{"formula": "hexagonal boron nitride", "case": "B-site Be complexed with a vacant B site (Be_B–Va_B), at the measured lattice, charge -1, spin 1/2, about C1 symmetry, nucleus: N with 3 B at 1.43 to 1.45 Å, 2.36 Å from the atom with the most spin", "xc": "DD-PBE0 on HSE06 geometries", "¹⁴N isotropic hyperfine coupling constant [MHz]": 14.2, "¹⁴N anisotropic hyperfine constant b (A∥ = a + 2b) [MHz]": 2.72, "quadrupolar coupling constant C_Q for nitrogen-14 [MHz]": 0.36, "spin-up minus spin-down electron count in the atom's Voronoi cell [electrons]": 0.042}
{"formula": "wurtzite aluminium nitride", "case": "Al-site Li complexed with Al-site Zn (Li_Al–Zn_Al), charge -1, spin 1, about Cs symmetry, nucleus: N with 3 Al at 1.83 to 1.85 Å and 1 Li at 1.93 Å, 3.41 Å from the atom with the most spin, mean of 2 alike", "xc": "DD-PBE0 on HSE06 geometries", "¹⁴N isotropic hyperfine coupling constant [MHz]": 2.06, "¹⁴N anisotropic hyperfine constant b (A∥ = a + 2b) [MHz]": 1.12, "quadrupolar coupling constant C_Q for nitrogen-14 [MHz]": -0.53, "spin-up minus spin-down electron count in the atom's Voronoi cell [electrons]": 0.053}
{"formula": "wurtzite GaN", "sg": "P63mc", "case": "Fe on Ga's site next to Li on Ga's site, charge 0, spin 5/2, about C1 symmetry, nucleus: N with 3 Ga at 1.94 to 1.96 Å and 1 Li at 2.30 Å, 3.84 Å from the atom with the most spin", "xc": "HSE06 hybrid DFT", "remark": "the ground state is unsure; may be spin-contaminated", "¹⁴N isotropic hyperfine coupling constant [MHz]": 5.40, "¹⁴N anisotropic hyperfine constant b (A∥ = a + 2b) [MHz]": 7.24, "quadrupolar coupling constant C_Q for nitrogen-14 [MHz]": 4.43, "nuclear quadrupole coupling asymmetry η": 0.04, "spin-up minus spin-down electron count in the atom's Voronoi cell [electrons]": 0.781, "PAW-sphere s spin population of the atom [electrons]": 0.020}
{"formula": "cubic Y2O3", "sg": "Ia-3", "case": "Al on Y's site next to N on O's site, charge 0, spin 1/2, on the Y site with 6 O at a mean 2.28 Å, about C1 symmetry, nucleus: N with 1 Al at 1.95 Å and 3 Y at 2.46 to 2.56 Å, part of the defect and with the most spin", "xc": "PBEsol on HSE06 geometries", "¹⁴N isotropic hyperfine coupling constant [MHz]": 16.3, "¹⁴N anisotropic hyperfine constant b (A∥ = a + 2b) [MHz]": 33.3, "quadrupolar coupling constant C_Q for nitrogen-14 [MHz]": 5.39, "spin-up minus spin-down electron count in the atom's Voronoi cell [electrons]": 0.797}
{"formula": "4H-carborundum", "sg": "No. 186", "case": "C-site Cl complexed with interstitial N (Cl_C–N_i), 4H polytype, charge -1, spin 1/2, on the hexagonal site of C, about Cs symmetry, nucleus: N with 3 Si at 1.77 to 1.85 Å, part of the defect, 4.09 Å from the atom with the most spin", "xc": "DD-PBE0 on HSE06 geometries", "¹⁴N isotropic hyperfine coupling constant [MHz]": 1.16, "¹⁴N anisotropic hyperfine constant b (A∥ = a + 2b) [MHz]": 0.30, "quadrupolar coupling constant C_Q for nitrogen-14 [MHz]": -2.08, "spin-up minus spin-down electron count in the atom's Voronoi cell [electrons]": 0.005}
{"formula": "polar orthorhombic hafnium(IV) oxide", "sg": "No. 29", "case": "O-site N complexed with O-site N (N_O–N_O), charge -1, spin 1/2, on the O site with 3 Hf at a mean 2.10 Å and the O site with 4 Hf at a mean 2.18 Å, about C1 symmetry, nucleus: N with 3 Hf at 2.10 to 2.17 Å, part of the defect and with the most spin", "xc": "DD-PBE0 on HSE06 geometries", "remark": "this charge is never the stable one; the electron may be partly the host's own", "¹⁴N isotropic hyperfine coupling constant [MHz]": 18.4, "¹⁴N anisotropic hyperfine constant b (A∥ = a + 2b) [MHz]": 36.0, "quadrupolar coupling constant C_Q for nitrogen-14 [MHz]": 5.87, "spin-up minus spin-down electron count in the atom's Voronoi cell [electrons]": 0.806}
{"formula": "beta-trisilicon tetranitride", "case": "Si-site Ag (Ag_Si), charge 0, spin 3/2, about Cs symmetry, nucleus: N with 2 Si at 1.73 Å and 1 Ag at 1.97 Å, with the most spin", "xc": "DD-PBE0 on HSE06 geometries", "¹⁴N isotropic hyperfine coupling constant [MHz]": 17.4, "¹⁴N anisotropic hyperfine constant b (A∥ = a + 2b) [MHz]": -6.79, "quadrupolar coupling constant C_Q for nitrogen-14 [MHz]": -1.27, "spin-up minus spin-down electron count in the atom's Voronoi cell [electrons]": 0.760}
{"formula": "beta-gallium sesquioxide", "sg": "No. 12", "case": "O-site N complexed with interstitial Li (N_O–Li_i), charge +1, spin 1/2, on the O site with 3 Ga at a mean 1.87 Å, about C1 symmetry, nucleus: N with 3 Ga at 1.89 to 1.95 Å, part of the defect and with the most spin", "xc": "DD-PBE0 on HSE06 geometries", "¹⁴N isotropic hyperfine coupling constant [MHz]": 35.0, "¹⁴N anisotropic hyperfine constant b (A∥ = a + 2b) [MHz]": 41.6, "quadrupolar coupling constant C_Q for nitrogen-14 [MHz]": 4.25, "spin-up minus spin-down electron count in the atom's Voronoi cell [electrons]": 0.892}